Calculated properties

| formula | space group | functional | remark | energy of mixing from Mn2AlB2 and Cr2AlB2 in the Cmmm structure [meV/atom] |
|---|---|---|---|---|
| Al₂B₄CrMn₃ | Cm | optB88-vdW+SOC | doubtful: it includes the strain energy of another functional's geometry | -2.73 |